Formula & Space group & Case & Theory & Result \\
\hline
trigonal Cu2FeSr3O9 & P-3 & V_Sr (q = 0) (site 2 of 2), calculated in a cell of 45 atoms & DFT-PBEsol & density of states within about 0.4 eV of the Fermi energy 0.668 states/eV per atom; DOS spin polarization near E_F -13.08 %; total spin moment per cell 11.96 μB; largest local magnetic moment (spin contribution) 2.103 μB \\
Co5Ni2Ga & Amm2 & neutral Co-on-Ni antisite (site 1 of 2), 32-atom cell, from the pure elements & SevenNet-0 (machine-learned potential) & E_f -0.1 eV \\
PtPd2Cu & Cmcm & (110) surface, 10.8 Å film & EAM (force field) & E_surf 2.5 J m-2 \\
tetragonal ordered HgSe0.4Te0.6(1 0 0) surface & I-4m2 & 6.8 Å thick layer & DFT-PBEsol & electron affinity (EA) 4.5 eV \\